First-principles data

Within r2SCAN+rVV10, tetrakis(dimethylamido)hafnium adsorbed on a full inhibitor layer of ethanol (bound by EtOH → C2H5O* + ½ H2; 5.7 per nm²), less one molecule per cell, on bare Ru(0001) (1.57 nm² cell) (remark: the inhibitors move aside, over an unknown barrier) is found to have a nearest-neighbour distance from the molecule's H to surface Ru of 2.58 angstrom, a Hf height of the precursor above the pristine layer's top heavy atom of 2.0 angstrom and a sum of the Bader net atomic charges over the adsorbed molecule of 0.00 e.